According to MS1, Zn₃NiTi₈ (P4/mmm, no. 123) has a N(E) within ~0.4 eV of EF of 0.787 states/eV per atom. At the TM level, Mo₈W₂Nb (C2/m, no. 12) (-2.4% biaxial strain in (010), no Poisson relaxation) shows a N(E) within ~0.4 eV of EF of 0.526 states/eV per atom.